compound; symmetry; functional; result; experimental value
TiNa₃Cl₇; Cm; r2SCAN+rVV10 shifted to the HSE06 gap; "refractive index at 589 nm (at 23° from c) 1.91; refractive index at 589 nm (along b) 1.97; refractive index at 589 nm (at 39° from a) 2.08"; -
ReMg₂LiN₄; Pmn2₁; r2SCAN shifted to the HSE06 gap; "refractive index at 589 nm (along a) 2.35; refractive index at 589 nm (along b) 2.36; refractive index at 589 nm (along c) 2.36"; -
TlHgICl2; P21/m; r2SCAN+rVV10 shifted to the HSE06 gap; "refractive index at 589 nm (along b) 2.17; refractive index at 589 nm (nearly perpendicular to the ab plane) 2.22; refractive index at 589 nm (at 4° from a) 2.46"; -
MgSr₂Ge₂O₇ melilite; -; r2SCAN shifted to the HSE06 gap; "refractive index at 589 nm (across c) 1.69; refractive index at 589 nm (along c) 1.74"; -
KCuThS3; Cmcm; r2SCAN shifted to the HSE06 gap; "refractive index at 589 nm (along a) 2.49; refractive index at 589 nm (along b) 2.23; refractive index at 589 nm (along c) 2.50"; -
Tl₂SbCl₅; C2; r2SCAN+rVV10 shifted to the HSE06 gap; "refractive index at 589 nm (at 10° from a) 2.04; refractive index at 589 nm (along b) 2.05; refractive index at 589 nm (nearly perpendicular to the ab plane) 2.12"; -
C₁₀H₁₃NO₆; P1; r2SCAN+rVV10 shifted to the HSE06 gap; "refractive index at 589 nm (at 5° from b) 1.58; refractive index at 589 nm (at 19° from c) 1.74; refractive index at 589 nm (at 35° from a) 1.78"; -
C₁₄H₉CuN₆S; P1̄; r2SCAN+rVV10 shifted to the HSE06 gap; "refractive index at 589 nm (at 23° from c) 1.74; refractive index at 589 nm (at 45° from b) 2.14; refractive index at 589 nm (at 51° from a) 2.46"; -
ReLi₅N₄; Pmmn; r2SCAN shifted to the HSE06 gap; "refractive index at 589 nm (along a) 2.29; refractive index at 589 nm (along b) 2.34; refractive index at 589 nm (along c) 2.22"; -
FeLuNaO₃; Cmcm; r2SCAN+U shifted to the HSE06 gap; "refractive index at 589 nm (along a) 1.98; refractive index at 589 nm (along b) 1.91; refractive index at 589 nm (along c) 1.99"; -
HfNaCl₁₄; P1; r2SCAN+rVV10 shifted to the HSE06 gap; "refractive index at 589 nm (at 40° from a) 1.65; refractive index at 589 nm (at 53° from c) 1.62; refractive index at 589 nm (at 13° from b) 1.75"; -
SnInBiO₆; P4₂nm; r2SCAN shifted to the HSE06 gap; "refractive index at 589 nm (across c) 2.45; refractive index at 589 nm (along c) 2.33"; -
Li₂VC₂O₆; P2₁/c; r2SCAN+U shifted to the HSE06 gap; "refractive index at 589 nm (along b) 1.60; refractive index at 589 nm (at 12° from c) 1.72; refractive index at 589 nm (at 17° from a) 1.77"; -
LuCsS₂; P6₃/mmc; r2SCAN+rVV10 shifted to the HSE06 gap; "refractive index at 589 nm (across c) 2.31; refractive index at 589 nm (along c) 2.26"; -
CuCm₂(SO₄)₂(TeO₃)₂; P1̄; r2SCAN shifted to the HSE06 gap; "refractive index at 589 nm (at 35° from c) 1.77; refractive index at 589 nm (at 58° from b) 1.84; refractive index at 589 nm (at 10° from a) 1.86"; -
CuAgCs₂F₆; I4/mmm; r2SCAN shifted to the HSE06 gap; "refractive index at 589 nm (across c) 5.08; refractive index at 589 nm (along c) 4.27"; -
Rb2MoI5Br; Fmm2; r2SCAN+U+rVV10 shifted to the HSE06 gap; "refractive index at 589 nm (along a) 1.96; refractive index at 589 nm (along b) 2.27; refractive index at 589 nm (along c) 1.89"; -
sodium iron double tungstate; P2/c; r2SCAN+U shifted to the HSE06 gap; "refractive index at 589 nm (along b) 2.16; refractive index at 589 nm (at 17° from c) 2.24; refractive index at 589 nm (at 17° from a) 2.25"; -
Tl₅Se₂I; I4/mcm; r2SCAN+rVV10 shifted to the HSE06 gap; "refractive index at 589 nm (across c) 4.47; refractive index at 589 nm (along c) 3.86"; -
Ac2HfP2N6; R-3m; r2SCAN shifted to the HSE06 gap; "refractive index at 589 nm (across c) 2.61; refractive index at 589 nm (along c) 2.53"; -
LaLiO₂; P2₁/c; r2SCAN shifted to the HSE06 gap; "refractive index at 589 nm (perpendicular to the ab plane) 2.00; refractive index at 589 nm (along a) 2.01; refractive index at 589 nm (along b) 2.02"; -
PdLa₆Cl₁₁; C2/m; r2SCAN+rVV10 shifted to the HSE06 gap; "refractive index at 589 nm (at 15° from c) 1.41; refractive index at 589 nm (along b) 1.59; refractive index at 589 nm (at 20° from a) 1.97"; -
BaAgS₂O₈; C2/m; r2SCAN shifted to the HSE06 gap; "refractive index at 589 nm (at 15° from a) 1.66; refractive index at 589 nm (at 17° from c) 2.04; refractive index at 589 nm (along b) 2.95"; -
TiK₂I₂Br₄; C2/m; r2SCAN+rVV10 shifted to the HSE06 gap; "refractive index at 589 nm (at 22° from c) 2.43; refractive index at 589 nm (along b) 2.48; refractive index at 589 nm (at 56° from a) 2.75"; -
KCuZrS3; Cmcm; r2SCAN shifted to the HSE06 gap; "refractive index at 589 nm (along a) 2.98; refractive index at 589 nm (along b) 2.66; refractive index at 589 nm (along c) 3.27"; -
RhNa₃F₇; Cm; r2SCAN shifted to the HSE06 gap; "refractive index at 589 nm (at 25° from c) 1.59; refractive index at 589 nm (along b) 1.73; refractive index at 589 nm (at 54° from a) 2.37"; -
CdPrAsO; P4/nmm; r2SCAN shifted to the HSE06 gap; "refractive index at 589 nm (across c) 3.69; refractive index at 589 nm (along c) 3.42"; -
Pb₃P₄O₁₃; P1̄; r2SCAN shifted to the HSE06 gap + SOC; "refractive index at 589 nm (nearly perpendicular to the ac plane) 1.88; refractive index at 589 nm (at 19° from a) 1.89; refractive index at 589 nm (at 34° from c) 1.90"; -
X1 phase yttrium oxyorthosilicate; -; r2SCAN shifted to the HSE06 gap; "refractive index at 589 nm (at 28° from a) 1.83; refractive index at 589 nm (along b) 1.84; refractive index at 589 nm (at 44° from c) 1.85"; Y2SiO5 (phase not stated): refractive index 1.8 (single crystal, at 420 nm)
CuSr₂O₂Br₂; I4/mmm; r2SCAN+rVV10 shifted to the HSE06 gap; "refractive index at 589 nm (across c) 2.21; refractive index at 589 nm (along c) 1.88"; -
Yb₂LiCl₅; C2/c; r2SCAN shifted to the HSE06 gap; "refractive index at 589 nm (perpendicular to the bc plane) 1.85; refractive index at 589 nm (along b) 1.86; refractive index at 589 nm (along c) 1.87"; -
Ti₄MgLa₃O₁₂; P1; r2SCAN+U shifted to the HSE06 gap; "refractive index at 589 nm (at 40° from a) 2.26; refractive index at 589 nm (at 9° from c) 2.56; refractive index at 589 nm (at 38° from b) 2.60"; -